Sc4Os7Ge6 (Im-3m), Mg substituting for Sc, 1 in 8
functional: SOGGA
density of electronic states g(E) within roughly 0.4 eV on either side of the Fermi level: 0.737 states/eV per atom

CaLa₂In₉ (P4/mmm, No. 123), neutral vacancy on the In sublattice (V_In) (site 2 of 4), 24-atom supercell
functional: PBEsol
density of electronic states g(E) within roughly 0.4 eV on either side of the Fermi level: 0.565 states/eV per atom

VSi2 (P3212), Bi substituting for V, 1 in 9
functional: LDA
density of electronic states g(E) within roughly 0.4 eV on either side of the Fermi level: 0.430 states/eV per atom

VPtGa (I4mm, No. 107), neutral vacancy on the Pt sublattice (v_Pt), 27-atom supercell
functional: r2SCAN+SOC
density of electronic states g(E) within roughly 0.4 eV on either side of the Fermi level: 0.658 states/eV per atom

Sc3Co2Al4 (P-6), neutral Al-on-Sc antisite, 27-atom cell
functional: HSE06
density of electronic states g(E) within roughly 0.4 eV on either side of the Fermi level: 0.331 states/eV per atom
near-E_F spin polarization: -3.06 %
M_tot per cell: 2.385 μB
largest on-site spin moment: 1.327 μB

Heusler TiPd2Al (Fm-3m), Mo substituting for Ti, 1 in 8
functional: r²SCAN
density of electronic states g(E) within roughly 0.4 eV on either side of the Fermi level: 0.713 states/eV per atom

TiAl2 (Cmmm), Co substituting for Al (site 3 of 3), 1 in 24
functional: PBEsol
density of electronic states g(E) within roughly 0.4 eV on either side of the Fermi level: 0.563 states/eV per atom

RhCoNi4Al6 (Pmm2), neutral Ni vacancy (site 2 of 4), 24-atom cell
functional: r2SCAN+rVV10
density of electronic states g(E) within roughly 0.4 eV on either side of the Fermi level: 0.350 states/eV per atom
near-E_F spin polarization: -0.04 %
M_tot per cell: 2.878 μB
largest on-site spin moment: 1.095 μB

RuIn₂BiO₈ (Cmmm, No. 65), neutral antisite Ru on the In sublattice (Ru_In), 24-atom supercell
functional: r2SCAN+D3(BJ)
density of electronic states g(E) within roughly 0.4 eV on either side of the Fermi level: 0.194 states/eV per atom
near-E_F spin polarization: -21.33 %

Co₂PdNi (P6̄m2, No. 187)
functional: AM05
density of electronic states g(E) within roughly 0.4 eV on either side of the Fermi level: 1.118 states/eV per atom
near-E_F spin polarization: -62.70 %
largest on-site spin moment: 1.746 μB

Au2InSn3 (P-6m2), Al substituting for Sn (site 4 of 4), 1 in 18
functional: r²SCAN
remark: doubtful
density of electronic states g(E) within roughly 0.4 eV on either side of the Fermi level: 0.437 states/eV per atom

BaRhPtIn₂ (P4/nmm, No. 129)
functional: r2SCAN+SOC
density of electronic states g(E) within roughly 0.4 eV on either side of the Fermi level: 0.456 states/eV per atom

TiPd7Cu4 (P-3m1)
functional: BEEF-vdW
density of electronic states g(E) within roughly 0.4 eV on either side of the Fermi level: 0.635 states/eV per atom

Nb14VPt (P4/mmm), Ti substituting for Nb (site 1 of 5), 1 in 28
functional: MS-PBEl
density of electronic states g(E) within roughly 0.4 eV on either side of the Fermi level: 1.095 states/eV per atom

Sc2Pd4ZnIn (R-3m), Mg substituting for Sc, 1 in 8
functional: r2SCAN+SOC
density of electronic states g(E) within roughly 0.4 eV on either side of the Fermi level: 0.494 states/eV per atom

hexagonal Laves phase Be₂W
functional: r²SCAN
density of electronic states g(E) within roughly 0.4 eV on either side of the Fermi level: 0.223 states/eV per atom